Sc4As3Se [Pm-3m] by PBEsol => cell volume per atom 20 Å3/atom